MACE-MPA-0 (machine-learned potential) run on AuCo4Ru4 [I4/mmm] finished: elastic stiffness coefficient c44 = 137.7 GPa, largest normal-mode wavenumber at the simulation cell's Brillouin-zone center = 219.6 cm⁻¹, mixing enthalpy with respect to I4/mmm Ru4Au5 and I4/mmm Ru4Co5 = 27.94 meV per atom, VRH Poisson's ratio = 0.276, longitudinal sound velocity vl (polycrystalline) = 5.590 km/s, transverse sound velocity vt of the polycrystalline aggregate = 3.112 km/s
AM05 run on Ca3HfTi2Ir3Ga3 [Imm2] finished: orientationally averaged effective hole mass (harmonic average) = 0.870 m_0
r2SCAN+D3(BJ) run on hafnium tungstate [P-3m1], atomically thin sheet, 1 ML finished: ionization energy = 9.3 eV
r2SCAN meta-GGA run on orthorhombic perovskite zinc metagermanate, Se(Zn), 1/8 substitution finished: calculated maximum gap around the Fermi energy = 1.770 eV, calculated energy separation between the highest filled and lowest empty states = 0.579 eV